DFT results

hydroxyl-terminated α-Al₂O₃(0001) at a bridging OH coverage of 15.3 nm⁻², surface Al atom (bonded to 5 O, and to F of the adsorbate; 1.3 Å below the adsorbate-free surface's top heavy atom; one of 2 alike) beside reacted SnF4 (split into F3HOSn (with OH from the slab, on O) and F (on Al)), adsorbed at an areal density of 0.73/nm²
functional: HSE06 ΔSCF on r2SCAN+rVV10 geometries
remark: its lab check passed, but had no case like this; other products may be lower
ΔE_B(Al 2p3/2) relative to the substrate line: 0.45 eV

bare, unpassivated (101̄0) AlN, Al atom (in C2H6Al; bonded to 2 C, and to 2 N of the surface) of reacted AlMe3 (split into C2H6Al (on Al and N) and CH3 (on Al)), adsorbed at an areal density of 1.08/nm²
functional: r2SCAN ΔSCF on r2SCAN+rVV10 geometries
remark: its lab check passed, but had no case like this; other products may be lower
ΔE_B(Al 2p3/2) relative to the substrate line: 1.04 eV
initial-state contribution to the substrate-referenced aluminum 2p3/2 binding-energy shift: 0.86 eV
final-state (screening) contribution to the Al 2p3/2 binding energy shift from the substrate line: 0.18 eV

bare, unpassivated (110) NiAl, surface Al atom (bonded to 6 Ni and 3 Al, and to N of the adsorbate; 0.2 Å above the adsorbate-free surface's top heavy atom) beside intact adsorbed SiH3(NMe2), adsorbed at an areal density of 1.08/nm²
functional: r2SCAN ΔSCF on r2SCAN+rVV10 geometries
remark: its lab check passed, but had no case like this
ΔE_B(Al 2p3/2) relative to the substrate line: 0.42 eV
initial-state contribution to the substrate-referenced aluminum 2p3/2 binding-energy shift: 0.49 eV
final-state (screening) contribution to the Al 2p3/2 binding energy shift from the substrate line: -0.07 eV

SiO₂(101) (α-cristobalite, single SiOH: 4.9 nm⁻²), Al atom (in C3H8AlO2; bonded to 2 O, and to 2 O of the surface) of the adsorbed product of the step O-AlMe(OiPr)* + H2O → O-Al(OH)(OiPr)* + CH4 (earlier: AlMe2(OiPr) monomer binds at O-H and loses Me as CH4), adsorbed at an areal density of 0.61/nm²
functional: PBEsol ΔSCF on r2SCAN+rVV10 geometries
remark: not checked against measurements; the product may have lower forms
ΔBE(Al 2p3/2) vs. Al bonded to O and 2 C in AlMe2(OiPr) gas: 0.36 eV

bare RuAl(110), Al atom (bonded to H and N, and to 2 Ru of the surface) of intact adsorbed AlH3(NMe3), coverage 1.00 per nm²
functional: RPBE ΔSCF on r2SCAN+rVV10 geometries
remark: its lab check passed, but had no case like this; partly dissociated, with a bond stretched by over 18%
ΔE_B(Al 2p3/2) relative to the substrate line: 1.11 eV

clean Cu(111), Al atom (bonded to 3 Br, and to 3 Cu of the surface) of intact adsorbed AlBr3, adsorbed at an areal density of 1.14/nm²
functional: RPBE ΔSCF on r2SCAN+rVV10 geometries
remark: not checked against measurements
Al 2p3/2 chemical shift from aluminum bonded to 3 Br in the free AlBr₃ molecule, vacuum-referenced by adding the adsorbate-free surface's work function: -3.47 eV

amorphous InGaZnO₄ surface with OH at an areal density of 6.9 nm⁻², Al atom (in C2H6Al; bonded to 2 C, and to 2 O of the surface) of the adsorbed product of the step O-H* + AlMe3 → O-AlMe2* + CH4, adsorbed at an areal density of 0.86/nm²
functional: r2SCAN ΔSCF on r2SCAN+rVV10 geometries
remark: not checked against measurements; one small patch, and a learned potential made the glass; the surface is metastable, as it has a lower form; the product may have lower forms
Al 2p3/2 chemical shift referenced to Al bonded to 3 C in trimethylaluminum (TMA) vapor: -1.84 eV
initial-state part of the Al 2p3/2 shift (relative to Al bonded to 3 C in gaseous AlMe3): -0.73 eV
final-state (screening) part of the Al 2p3/2 shift (relative to Al bonded to 3 C in gaseous AlMe3): -1.11 eV